First-principles data

We ran DFT-PBEsol on a sheet of Ge3Si3P4As2 (+2% biaxial strain in its plane) and found that its calculated band gap is 1.51 eV. When β-cristobalite silicon dioxide (No. 122) is calculated with GW (G0W0@PBE), the calculated band gap is 8.76 eV. As measured, SiO2 (phase not stated) has a band gap of 9.0 eV (300 K). We ran DFT-PBEsol on GeHf2N4 (R3m) and found that its calculated band gap is 0.39 eV. When LaFeZn$_{2}$ (No. 123) is calculated with DFT-PBEsol (remark: not the ground state), the calculated band gap is 0.00 eV. When Be$_{3}$B$_{2}$O$_{6}$ (No. 136) (-3% [100] uniaxial strain) is calculated with DFT (LDA), the calculated band gap is 7.40 eV. We ran DFT-PBEsol on NdBC (I4mm) and found that its calculated band gap is 0.00 eV. We ran DFT-PBE on ordered W$_{0.5}$Mo$_{0.5}$N (No. 164) (shear strain of +0.75% between the [0001] and [1$\bar{1}$00] directions) and found that its calculated band gap is 0.00 eV. When 4H-zinc sulphide ((0001) in-plane biaxial strain of +1.5%) is calculated with PBEsol+U, the calculated band gap is 2.19 eV. As measured, unstrained ZnS (4H, P63mc) has a band gap of 3.85 eV. We ran DFT-HSE06 on Sc2InN3 (P-3m1) (+1% uniaxial strain along [0001]) and found that its calculated band gap is 2.08 eV. We ran DFT-PBEsol on Mn$_{3}$PtO (No. 115) (-0.8% [110] uniaxial strain) and found that its calculated band gap is 0.00 eV. We ran DFT-r2SCAN on chromium diantimonide (No. 43) and found that its calculated band gap is 0.00 eV. Experimentally, CrSb2 (marcasite/loellingite type, Pnnm) has a band gap of 0.16 eV (300 to 550 K, thermal gap, from slope Eg/2kT, resistivity vs temperature). We ran MS2 on Ge$_{8}$Si$_{7}$C (No. 8) (pressurized to 2 GPa) and found that its calculated band gap is 0.00 eV. We ran GW (G0W0@PBE) on GeSi3O8 (Cmmm) (+3% biaxial strain in the (001) plane) and found that its calculated band gap is 6.20 eV. We ran PBEsol0 on AuNaTe$_{4}$ (No. 13) and found that its calculated band gap is 1.56 eV. When La$_{2}$Hf$_{2}$O$_{5}$Se$_{2}$ (No. 139) (pressurized to 4 GPa) is calculated with PBE0, the calculated band gap is 3.37 eV. When CdSnSbBi (No. 25) is calculated with DFT (LDA), the calculated band gap is 0.00 eV. When Ga$_{3}$PAs$_{2}$ (No. 156) is calculated with GW (G0W0@LDA), the calculated band gap is 1.23 eV. When Mo$_{2}$CoPdSi$_{2}$ (No. 166) is calculated with DFT (LDA), the calculated band gap is 0.00 eV. We ran LDA (VWN) on ordered Ga$_{0.75}$Al$_{0.25}$ (No. 187) and found that its calculated band gap is 0.00 eV. We ran DFT-HSE06 on Pb$_{2}$ZrRuO$_{6}$ (No. 99) (pressurized to 8 GPa) and found that its calculated band gap is 0.00 eV. We ran DFT-HSE06 on ordered In$_{0.5}$Ga$_{0.5}$P (No. 156) and found that its calculated band gap is 1.51 eV. Experiment gives In0.5Ga0.5P (alloy, F-43m) a band gap of 1.92 eV (298 K, totally disordered alloy, near 1:1 Ga:In). We ran DFT-r2SCAN on Y3Si6N11 (P4bm) (+3% biaxial strain in the (001) plane) and found that its calculated band gap is 3.34 eV. We ran DFT-PBEsol on Pb$_{3}$ZrTi$_{2}$O$_{9}$ (No. 25) and found that its calculated band gap is 2.15 eV. We ran HSE06@PBE on GaB$_{3}$N$_{3}$P (No. 156) and found that its calculated band gap is 1.39 eV.